{"formula": "a rearranged form of hydroxylated hexagonal La2O3(0001), with OH, after adsorbing 5.0 HCl per nm²", "case": "1.20 nm² cell", "xc": "HSE06//r2SCAN+rVV10", "remark": "a rebuilt layer, which a real surface needn't reach", "Ev of the slab's upper half relative to E_vac [eV]": -8.48, "vacuum-referenced CBM projected on the upper half of the slab [eV]": -2.99}
{"formula": "AlN(10-10), with one OH on each top Al and one H on each top N, after replacing 2.2 OH per nm² by Cl", "case": "0.93 nm² cell", "xc": "r2SCAN+rVV10", "remark": "the starting surface has a lower form", "Ev of the slab's upper half relative to E_vac [eV]": -7.43, "vacuum-referenced CBM projected on the upper half of the slab [eV]": -2.41}
{"formula": "initially bare β-Si3N4(10-10), after adsorbing 2.3 HCl per nm²", "case": "1.32 nm² cell", "xc": "r2SCAN+rVV10", "remark": "a rebuilt layer, which a real surface needn't reach", "Ev of the slab's upper half relative to E_vac [eV]": -5.65, "vacuum-referenced CBM projected on the upper half of the slab [eV]": -2.66}
{"formula": "rearranged OH-bearing amorphous SiO2 surface at an adsorbed HCl coverage of 0.7 nm⁻²", "case": "1.45 nm² cell", "xc": "HSE06//r2SCAN+rVV10", "remark": "one patch of a glass that a learned potential made", "Ev of the slab's upper half relative to E_vac [eV]": -9.04, "vacuum-referenced CBM projected on the upper half of the slab [eV]": -1.69}
{"formula": "initially clean amorphous Al2O3 with 5.4 O atoms per nm² each replaced by 2 Cl", "case": "1.11 nm² cell", "xc": "HSE06//r2SCAN+rVV10", "remark": "a rebuilt layer, which a real surface needn't reach; one patch of a glass that a learned potential made", "Ev of the slab's upper half relative to E_vac [eV]": -8.83, "vacuum-referenced CBM projected on the upper half of the slab [eV]": -3.16}
{"formula": "previously adsorbate-free (110) face of InP loaded with 6.1 HBr per square nanometer", "case": "1.47 nm² cell", "xc": "r2SCAN+rVV10", "remark": "a rebuilt layer, which a real surface needn't reach; this method missed its lab check on level shifts", "Ev of the slab's upper half relative to E_vac [eV]": -7.23, "vacuum-referenced CBM projected on the upper half of the slab [eV]": -5.41}
{"formula": "Si(100)-(2×1):H,OH in which every dimer carries one OH and one H and every OH sits on the same side of the row", "case": "1.18 nm² cell", "xc": "r2SCAN+rVV10", "Ev of the slab's upper half relative to E_vac [eV]": -4.90, "vacuum-referenced CBM projected on the upper half of the slab [eV]": -3.56}
{"formula": "initially bare m-ZrO2(-111) after adsorption of 5.3 HBr/nm²", "case": "1.33 nm² cell", "xc": "HSE06//r2SCAN+rVV10", "remark": "a rebuilt layer, which a real surface needn't reach", "Ev of the slab's upper half relative to E_vac [eV]": -7.74, "vacuum-referenced CBM projected on the upper half of the slab [eV]": -3.70}
{"formula": "dimerized Si0.5Ge0.5(100) (2×1) with one Cl at each end of every dimer, after O adsorption at an areal density of 0.8 atoms per nm²", "case": "1.23 nm² cell", "xc": "r2SCAN+rVV10", "remark": "a rebuilt layer, which a real surface needn't reach; one random arrangement of the alloy; this method missed its lab check on level shifts", "Ev of the slab's upper half relative to E_vac [eV]": -6.33, "vacuum-referenced CBM projected on the upper half of the slab [eV]": -4.88}
{"formula": "rearranged form of bare β-Ga2O3(010), after replacing 7.3 O per nm² by S", "case": "1.37 nm² cell", "xc": "r2SCAN+rVV10", "remark": "a rebuilt layer, which a real surface needn't reach", "Ev of the slab's upper half relative to E_vac [eV]": -6.40, "vacuum-referenced CBM projected on the upper half of the slab [eV]": -3.71}
{"formula": "bare NiO(100)", "case": "1.38 nm² cell", "xc": "r2SCAN+rVV10", "Ev of the slab's upper half relative to E_vac [eV]": -4.80, "vacuum-referenced CBM projected on the upper half of the slab [eV]": -2.91}
{"formula": "clean p(2×2)-reconstructed Ge(100) surface with asymmetric (buckled) dimers after uptake of 6.3 N atoms/nm²", "case": "1.28 nm² cell", "xc": "r2SCAN+rVV10", "remark": "a rebuilt layer, which a real surface needn't reach; this method missed its lab check on level shifts", "Ev of the slab's upper half relative to E_vac [eV]": -4.84, "vacuum-referenced CBM projected on the upper half of the slab [eV]": -4.25}
{"formula": "initially bare bixbyite In2O3(111), after replacing 10.1 O per nm² by S", "case": "1.78 nm² cell", "xc": "r2SCAN+rVV10", "remark": "a rebuilt layer, which a real surface needn't reach", "Ev of the slab's upper half relative to E_vac [eV]": -6.71, "vacuum-referenced CBM projected on the upper half of the slab [eV]": -4.61}
{"formula": "hydroxylated m-HfO2(001) [7.6 bridging OH nm⁻²]", "case": "1.05 nm² cell", "xc": "r2SCAN+rVV10", "Ev of the slab's upper half relative to E_vac [eV]": -7.09, "vacuum-referenced CBM projected on the upper half of the slab [eV]": -2.26}
{"formula": "initially bare amorphous InGaZnO4, after adsorbing 3.4 HBr per nm²", "case": "1.16 nm² cell", "xc": "r2SCAN+rVV10", "remark": "a rebuilt layer, which a real surface needn't reach; one patch of a glass that a learned potential made", "Ev of the slab's upper half relative to E_vac [eV]": -7.06, "vacuum-referenced CBM projected on the upper half of the slab [eV]": -4.89}
{"formula": "initially clean α-MoO3(010) surface with 3.1 O atoms per nm² each replaced by 2 F", "case": "1.29 nm² cell", "xc": "HSE06//r2SCAN+rVV10", "remark": "a rebuilt layer, which a real surface needn't reach; the slab may be too thin", "Ev of the slab's upper half relative to E_vac [eV]": -9.77, "vacuum-referenced CBM projected on the upper half of the slab [eV]": -6.37}
{"formula": "initially bare rutile TiO2(110), after adsorbing 2.6 HCl per nm²", "case": "1.15 nm² cell", "xc": "r2SCAN+rVV10", "remark": "sensitive to the slab's thickness", "Ev of the slab's upper half relative to E_vac [eV]": -7.79, "vacuum-referenced CBM projected on the upper half of the slab [eV]": -5.54}
{"formula": "hydroxylated (111) surface of MgO bearing 13.1 bridging OH groups per nm², following replacement of 3.3 of these groups per nm² with chlorine", "case": "0.92 nm² cell", "xc": "r2SCAN+rVV10", "Ev of the slab's upper half relative to E_vac [eV]": -6.06, "vacuum-referenced CBM projected on the upper half of the slab [eV]": -0.88}
{"formula": "NH2/NH3-terminated GaN(0001) (3:1 ratio, one ligand on every top Ga)", "case": "1.05 nm² cell", "xc": "r2SCAN+rVV10", "remark": "the polar slab has an unscreened field", "Ev of the slab's upper half relative to E_vac [eV]": -5.29, "vacuum-referenced CBM projected on the upper half of the slab [eV]": -1.78}
{"formula": "hydroxylated rutile SnO2(110), with 4.7 terminal OH and 4.7 bridging OH per nm², after replacing 0.8 OH per nm² by F", "case": "1.29 nm² cell", "xc": "HSE06//r2SCAN+rVV10", "remark": "sensitive to the slab's thickness", "Ev of the slab's upper half relative to E_vac [eV]": -8.54, "vacuum-referenced CBM projected on the upper half of the slab [eV]": -5.18}
{"formula": "HCl/Y2O3(111) (bixbyite phase, coverage 0.5 nm⁻², clean starting surface)", "case": "1.94 nm² cell", "xc": "HSE06//r2SCAN+rVV10", "Ev of the slab's upper half relative to E_vac [eV]": -6.54, "vacuum-referenced CBM projected on the upper half of the slab [eV]": -1.79}